Calculated properties

Calculations on the reaction Ru(acac)(CO)2* → Ru(acac)(CO)* + CO* on Ru/Si-terminated CsCl-type RuSi(110) (acac: acetylacetonate) with r2SCAN+rVV10//rev-vdW-DF2 (remark: this method puts whole depositions too far uphill) yield a reaction energy at infinite separation of the adsorbed species of -0.13 eV.

With optB88-vdW//r2SCAN+rVV10, we obtain for the reaction Mo(CO)6 → Mo(CO)5* + CO at a full inhibitor layer of acetic acid (bound by AcOH + OH* → C2H3O2* + H2O; 5.4 per nm²) on amorphous Al2O3 with 7.2 OH per nm² (1.11 nm² cell) (remark: not checked against measurements; a surface atom is drawn up, over an unknown barrier; one patch of a glass that a learned potential made; the reference layer relaxed to a lower form; the slab has a lower form) a ΔE_rxn (separated reactants → adsorbed products) of 1.01 eV and a reaction energy from the separated reactants to the separated products of 1.25 eV.